Computed values

Hf2ZnGe (P21/m) / DFT-r2SCAN / absorption of a small sphere in water (400 to 700 nm): 15 μm²/μm³ / absorption of a small sphere in water (700 to 1350 nm): 7.7 μm²/μm³
Cu5AlSi (Cmcm) / DFT-r2SCAN / colour CIELAB (L*): 82 / colour CIELAB (a*): 4 / colour CIELAB (b*): 1 / colour CIELAB (C*): 4
Ca2PdIn3 (Pmm2) / DFT-r2SCAN / reflectance (450 nm): 49 % / reflectance (550 nm): 65 % / reflectance (633 nm): 59 % / reflectance (650 nm): 57 %
Pd3Cu2Au2 (C2/m) / DFT-r2SCAN (remark: metallic, and in good metals electrons carry most of the heat) / bulk over shear modulus: 3.90 / longitudinal sound speed: 4.10 km/s / transverse sound speed: 1.79 km/s / mean sound speed: 2.02 km/s / Debye temperature: 246 K / minimum lattice thermal conductivity: 0.71 W/(m K)